compound, symmetry, system, method, result
tetragonal CaAgSbO4, #82, using the CaAgAsO4 cell parameters, B1WC, calculated electronic band gap 2.12 eV
Ti3MoIr2, Cmmm, "+1% biaxial strain in the (001) plane, other dimensions held", r2SCAN, N(E) within ~0.2 eV of E_F 0.352 states/eV per atom; ΔE vs. the undeformed cell 4.808 meV atom⁻¹; ⟨σ_∥⟩ (tension positive) 5.105 GPa
orthorhombic GaAlBP3, #44, using the GaAlBAs3 cell parameters, HSE06, minimum optical phonon frequency ω_min at the Γ point (imaginary modes negative) 122.5 cm-1
tetragonal Sc2LaNi, #99, -, r2SCAN, volume 23.5 Å³ per atom
tetragonal LaY3Ag2, #123, -, LDA, calculated electronic band gap 0.00 eV
Ag2PdS2, Cmc21, on the lattice of Na2PdS2, r2SCAN, average nearest-neighbor distance 2.457 Å; mean first-shell distance at the Ag site 2.874 Å
Ba2PdPtH8, C2/m, -, r2SCAN, crystal density 5.659 g/cm³; average nearest-neighbor distance 1.837 Å; a 8.692 Å; cell parameter along the b axis 5.098 Å; c-axis lattice parameter 8.698 Å; lattice angle β of the conventional cell 117.2 deg
TiNbMoAl, P4mm, +5.4% shear strain between [001] and [110], HSE06, calculated electronic band gap 0.00 eV